RPBE gives an ordered substitutional alloy with Cr occupying 1/16 of the Cu sites in Cu (Fm-3m, #225) (Cu15Cr, no net charge, symmetry Im-3m, stretched along [110], other stresses zero) a true stress σ at a tensile strain of 1% of 1.12 GPa, a true stress σ at a tensile strain of 2.5% of 2.52 GPa, a true stress σ at a tensile strain of 5% of 3.90 GPa, a true stress σ at a tensile strain of 6.2% of 4.18 GPa, a true stress σ at a tensile strain of 7.5% of 4.29 GPa and a true stress σ at a tensile strain of 8.8% of 4.18 GPa.